At the RPBE level, Fe substituting for Ni in Pt2PdNiSi4 (Pm) (1 in 4) shows a density of states within about 0.4 eV of the Fermi level of 0.286 states/eV per atom. According to GGA-PBE, Ru substituting for V in C15 ZrV2 (Fd-3m) (1 in 16) (remark: doubtful) has a density of states within about 0.4 eV of the Fermi level of 1.510 states/eV per atom. According to GGA-PBE, B$_{\mathrm{C}}$ (site 1 of 2) in Al$_2$Hf$_5$C$_3$ (R$\bar{3}$m, no. 166) (dopant: B, 16.7%) has a density of states within about 0.4 eV of the Fermi level of 0.363 states/eV per atom. At the r²SCAN level, Pb substituting for Ag in ScAgSn (P-62m) (11.1% Pb) shows a density of states within about 0.4 eV of the Fermi level of 0.415 states/eV per atom. According to GGA-PBE, H$_{\mathrm{i}}^{×}$ in HfMgB$_4$ (Pmmm, no. 47) (cell size N$_{atoms}$ = 24) has a density of states within about 0.4 eV of the Fermi level of 0.184 states/eV per atom. At the GGA-PBEsol level, a neutral Sn vacancy (site 2 of 6) in AuCuSn2 (P3m1) (36-atom cell) shows a density of states within about 0.4 eV of the Fermi level of 0.360 states/eV per atom. According to optB88-vdW, Hf4ZrTi2IrSi8 (Pm) has a density of states within about 0.4 eV of the Fermi level of 0.434 states/eV per atom. According to GGA-PBEsol, PdPtIr$_2$Si$_4$ (Pm, no. 6) has a density of states within about 0.4 eV of the Fermi level of 0.168 states/eV per atom. According to r²SCAN, Hf$_{\mathrm{Nb}}$ in NbTi$_5$N$_6$ (P$\bar{3}$m1, no. 164) (1/4 substitution) has a density of states within about 0.4 eV of the Fermi level of 0.412 states/eV per atom. According to optB88-vdW, Se$_{\mathrm{Pd}}^{×}$ in orthorhombic PdSe$_2$ (cell size N$_{atoms}$ = 24) (remark: doubtful: the average over energy may be far from the value at the Fermi level itself, and can even change the other way) has a density of states within about 0.4 eV of the Fermi level of 0.564 states/eV per atom. At the GGA-PBEsol level, Pb$_{\mathrm{Ca}}$ in NiCa$_2$H$_4$ (Cmmm, no. 65) (1/8 substitution) shows a density of states within about 0.4 eV of the Fermi level of 0.286 states/eV per atom. According to GFN1-xTB (tight binding), SiC (C2, no. 5) has a density of states within about 0.4 eV of the Fermi level of 0.211 states/eV per atom. At the GGA-PBEsol level, Bi$_{\mathrm{Ti}}$ in TiNbPb$_2$O$_6$ (P4/mmm, no. 123) (1/4 substitution) shows a density of states within about 0.4 eV of the Fermi level of 0.221 states/eV per atom. At the GGA-PBEsol level, MoHfSi (Pnma, no. 62) shows a density of states within about 0.4 eV of the Fermi level of 0.438 states/eV per atom. At the GGA-PBEsol level, Cr2MoWN4 (P2/m) shows a density of states within about 0.4 eV of the Fermi level of 0.642 states/eV per atom and an energy of mixing from CrMoN2 and CrWN2 in the P-3m1 structure of -2.431 meV/atom. According to GGA-PBEsol, Zn$_{\mathrm{Ag}}$ (site 2 of 2) in InAg$_3$ (Cmmm, no. 65) (+0.5% (110) epitaxial strain, dopant fraction 1/24) has a density of states within about 0.4 eV of the Fermi level of 0.293 states/eV per atom.